{"formula": "alpha-MgCl2", "sg": "R-3m", "case": "sheet, 1-layer-thick film", "xc": "rSCAN", "hole effective mass (harmonic mean over directions) [m_e]": 0.981}
{"formula": "alpha′-Ag3In", "case": "Sr_Ag defect, substituted fraction x = 1/24", "xc": "hybrid DFT (HSE06)", "electronic density of states near the Fermi level (within about 0.4 eV) [states/eV per atom]": 0.298}
{"formula": "RhGa4Al", "sg": "I4/mcm", "xc": "hybrid DFT (HSE06)", "elastic Debye temperature θD [K]": 285.8}
{"formula": "Ti2WB2", "sg": "P4/mbm", "case": "(100) surface, 12.0 Å film", "xc": "hybrid DFT (HSE06)", "remark": "doubtful: it includes the strain energy of another functional's geometry", "γ_surf [J/m2]": 3.7}
{"formula": "Si7Ge4Sn3", "sg": "Cm", "case": "neutral Sn_Si defect (site 5 of 7), supercell of 42 atoms", "xc": "DFT (r2SCAN)", "mean radial displacement of the defect's first coordination shell (positive outward) [angstrom]": 0.166, "displacement d_max of the most displaced host atom [angstrom]": 0.188}
{"formula": "La2Rh2In", "sg": "P4/mbm", "case": "Y_La defect, substituted fraction x = 1/12", "xc": "SOGGA", "remark": "doubtful: it includes the strain energy of another functional's geometry", "substitution energy E_sub [eV]": -0.1}
{"formula": "Zr2Sn(11-20) surface", "sg": "P63/mmc", "case": "t_film = 10.0 Å", "xc": "HISS", "vacuum work function [eV]": 4.2}
{"formula": "Hf4ZnGa", "sg": "P4/mcc", "case": "Si_Ga defect, substituted fraction x = 1/4", "xc": "vdW-DF3-opt1", "electronic density of states near the Fermi level (within about 0.4 eV) [states/eV per atom]": 1.063}